DFT results

Q: What does r²SCAN give for Pd3 Rh1 Si2 (space group No. 26)?
A: The volume is 14.0 Å³/atom.

Task: estimate the r²SCAN+rVV10 result for ordered LiAg2Mg1.5Cd1.5F9 (space group No. 127).
Answer: shear modulus 36 GPa and Young's modulus 95 GPa

Task: estimate the r²SCAN result for Al1 As6 Li1 Mg1 Si3 (space group No. 9).
Answer: formation energy -0.37 eV/atom

Q: What does r²SCANh give for Au1 Cu11 O16 Rb1 Sr3 (space group No. 44)?
A: The volume is 14.0 Å³/atom.

Task: estimate the r²SCAN result for Cl1 Dy1 H1 (space group No. 129).
Answer: formation energy -1.42 eV/atom

Task: estimate the r²SCAN+rVV10 result for zinc antimonite (space group No. 60).
Answer: net magnetic moment 0.00 μB/atom

Q: What does r²SCANh give for Be24 Ge1 Te32 Zn7 (space group No. 111)?
A: The theoretical band gap is 1.77 eV.

Task: estimate the r²SCAN+rVV10 result for Pd2Pt4Te11 (space group P-3m1).
Answer: net magnetic moment 0.00 μB/atom

Task: estimate the r²SCAN result for Pt2Mo-type VNi2 (space group No. 71).
Answer: density 8.41 g/cm³, energy above competing phases -11 meV/atom, cohesive energy 4.86 eV/atom and states at Fermi level 0.82 per eV per atom

Task: estimate the r²SCAN+rVV10 result for Cd27 Se8 Te19 (space group No. 216).
Answer: formation energy -0.52 eV/atom

Task: estimate the r²SCAN+D3 result for ordered Rb0.5Na0.5H3N4O12 (space group No. 146).
Answer: formation energy -0.61 eV/atom

Task: estimate the r²SCAN+rVV10 result for magnesium gallium selenide (space group No. 55).
Answer: net magnetic moment 0.00 μB/atom

Task: estimate the r²SCAN+U result for Sr7Cu24CdO32 (space group Cmmm).
Answer: density 5.48 g/cm³ and energy above competing phases 37 meV/atom

Q: What does r²SCAN give for Ti6Ta2Co17Al7 (space group Fm-3m)?
A: The density is 7.72 g/cm³ and the cohesive energy is 5.18 eV/atom.

Task: estimate the r²SCAN result for Ga6 K1 Pt1 (space group No. 123).
Answer: shear modulus 27 GPa and Young's modulus 71 GPa

Task: estimate the r²SCAN+rVV10 result for LiN3O4·2H2O (space group No. 15).
Answer: shear modulus 12 GPa and Young's modulus 31 GPa

Q: What does MS2 give for double perovskite strontium aluminum tantalate (space group No. 225)?
A: The volume is 11.7 Å³/atom.

Task: estimate the r²SCAN result for La1 Na1 Si4 (space group No. 164).
Answer: density 3.39 g/cm³, energy above competing phases 69 meV/atom, cohesive energy 4.26 eV/atom and states at Fermi level 0.16 per eV per atom

Task: estimate the r²SCAN, with faces that a learned potential relaxed and DFT didn't result for orthorhombic Ba2SiO4 (space group Pnma).
Answer: formation energy of a 5 nm particle, from slabs that a learned potential relaxed and DFT didn't -3.149 eV per atom

Q: What does r²SCAN, with faces that a learned potential relaxed and DFT didn't give for Bi2 Ca3 Ho3 Mn1 (space group No. 189) (face: (0 0 1))?
A: The formation energy of a 5 nm particle, from slabs that a learned potential relaxed and DFT didn't is -0.344 eV per atom.

Q: What does r²SCAN+rVV10 give for FeB-type lanthanum monosilicide (102) (space group No. 62)?
A: The work function is 3.19 eV.

Task: estimate the r²SCAN result for a neutral nitrogen monovacancy in N1 Si3 Th1 (space group No. 164).
Answer: change of the net moment by a vacancy 0.00 μB

Task: estimate the derived from HSE06, and from the study of a defect (r²SCAN+rVV10, against HSE06's band edges, with one trapped carrier's self-interaction removed) result for lithium at the zinc position in As1 Br1 Zn2 (space group No. 33).
Answer: distance of the dopant's acceptor level from the nearer band edge 0.95 eV

Task: estimate the r²SCAN result for CaLaScHfO6 (space group P21).
Answer: shear modulus 87 GPa and Young's modulus 223 GPa

Task: estimate the r²SCAN result for the (110) surface of HfZr2O6 (space group P42/mnm).
Answer: adsorption energy of whole H2 in r2SCAN -0.23 eV

Task: estimate the r²SCAN result for D019 Co3Pt.
Answer: bulk modulus 230 GPa

Task: estimate the r²SCAN+rVV10 result for As2 Hg1 (space group No. 164).
Answer: net magnetic moment 0.00 μB/atom

Q: What does r²SCAN+rVV10 give for Ca1 O2 Pd1 (space group No. 123)?
A: The volume is 12.5 Å³/atom.

Task: estimate the r²SCAN+rVV10 result for F5 K2 Li1 Pt1 (space group No. 123).
Answer: volume 13.9 Å³/atom

Q: What does r²SCAN+rVV10 give for Be18Hf18TiTe18 (space group Pmm2)?
A: The theoretical band gap is 0.00 eV.

Q: What does PBEsol give for Al2 Ba1 Hf1 Os3 Pd1 Zr1 (001) (space group No. 59)?
A: The work function is 2.21 eV.

Q: What does r²SCAN+rVV10 give for holmium oxytelluride (space group No. 139)?
A: The shear modulus is 49 GPa and the Young's modulus is 124 GPa.